Q: What does r2SCAN+rVV10 give for NiWO<sub>4</sub> (nickel(II) tungstate) (P2/c, #13) (remark: not the ground state)?
A: The calculated band gap is 1.80 eV.
When it is measured, the band gap is 2.97 eV (wolframite).

Task: estimate the HSE06 result for the (110) surface of TaAu5 (C2/m) (8.3 Å film).
Answer: calculated band gap 0.00 eV

Q: What does HSE06 give for the Mo<sub>7</sub>W<sub>5</sub> (1 0 0) surface (C2/m, #12) (6.7 Å thin film)?
A: The calculated band gap is 0.00 eV.

Q: What does MS-B86bl give for the ordered Zr<sub>0.5</sub>Ti<sub>0.5</sub>NbN<sub>2</sub> (11-20) surface (P3m1, #156) (6.0 Å thin film)?
A: The calculated band gap is 0.00 eV.